Calculated properties

HISS+SOC gives AgZnBaGe2 (I-4m2) a theoretical energy gap of 0.00 eV.
HSE06 predicts that Sn2Ge3 (R3m) has a theoretical energy gap of 0.00 eV.